First-principles data

## a-Ta2O5 functionalized with OH at 4.7 groups/nm², C atom (in C4H10Al; bonded to 3 H and C; C-C 1.53 Å) of the adsorbed product of the step O-H* + AlEt3 → O-AlEt2* + C2H6, coverage 0.79 per nm²
HSE06 ΔSCF on r2SCAN+rVV10 geometries results
remark: not checked against measurements; one small patch, and a learned potential made the glass; the surface is metastable, as it has a lower form; the product may have lower forms
C 1s core-level shift with respect to C bound to 3 H and one C in gas-phase triethylaluminum: -1.13 eV

## gas-phase dissociative ionization e⁻ + Y(OEt)3 → Y(OEt)2⁺ + OEt + 2 e⁻
PBE0-D3(BJ)//ωB97X-D3(BJ) results
remark: not checked against measurements; a structure keeps a stray imaginary mode
thermochemical threshold E_th(0 K): 9.84 eV

## amorphous ternary oxide containing indium and zinc in a mole ratio of 1 to 3, In atom (neighbours O at 2.07, 2.22, 2.27, 2.27 and 2.37 Å; H at 1.73 Å; nearest metal Zn at 2.90 Å; 1.73 Å from the defect) at an O vacancy with one H 3.4 Å away (charge -1; as H on metal; the missing O was bonded to 3 In and 1 Zn; the metals nearest to the vacant site are In at 1.7 Å, Zn at 2.0 Å, Zn at 2.2 Å, Zn at 2.7 Å and Zn at 3.0 Å)
LAK ΔSCF on r2SCAN geometries results
remark: not checked against measurements; a learned potential made the glass; it may ionize in a larger cell; metals trap two of the electrons, and in HSE06 such forms are almost never as stable as charge +1; without the cell's charged background, about 0.2 eV higher per unit of positive charge
In 3d core-level binding energy shift relative to the In average in the defect-free film: -0.24 eV

## Hf0.5Zr0.5O2:Gd (Pca2₁, 12.5% cation-site substitution, 3.12% of O sites vacant for charge balance), clamped to the polar phase's (001) plane at +2% biaxial strain, in its own lowest orientation, one quasi-random Hf14Zr14Gd4O62 cell
r2SCAN+rVV10 results
volume per cation site: 35.06 Å^3
average in-plane stress (positive = tensile, negative = compressive): 4.9 GPa

## GB diffusion of Mg in the Σ5 (210)[001] symmetric tilt GB of fcc Al
RPBE results
remark: the same calculation in r2SCAN missed its lab check
energy difference between substitutional Mg and the most stable state of Mg there: 0.00 eV
energy of the Mg–vacancy pair on the Al lattice sites above the Mg ground-state configuration there: 0.16 eV
ΔE_int for Mg (interstitial or interstitialcy, relative to the most stable Mg state there): 0.16 eV

## reaction SiCl4* → SiCl3* + Cl* on Si-terminated Mo3Si(110) precovered with 3.7 N(CH3)2 per nm², 1.35 nm² cell
RPBE//rev-vdW-DF2 results
remark: the search may have missed a lower arrangement of the layer; DFT didn't follow the whole path; the reactant is unbound in this method, so this means little
E_a from the adsorbed reactant: 2.58 eV

## zinc-blende BAs, C–Si defect pair (C(As)–Si(B)), charge 0, C3v symmetry, local vibrational mode: the 3rd highest of 9, mostly of atoms other than the defect's C and Si, 2-fold degenerate, in a phonon gap
r2SCAN results
remark: its lab check passed, but had no case like this
harmonic frequency ω: 597 1/cm
ω_harm (64-site cell, 1 k-point): 590 1/cm

## t-ZrO2 (101) slab in vacuum (P42/nmc, 6 cation layers), indexed on a 3.6 × 3.6 × 5.2 Å cell, with 2 H2O taken up on each face, doped with 1 Si for Zr per 45 Å² cell, dopants in the middle layers
LDA on r2SCAN+rVV10 geometries results
remark: not checked against measurements; sensitive to the arrangement of H
magnitude of the change in the vacuum-level step ΔE_vac due to doping: 0.00 eV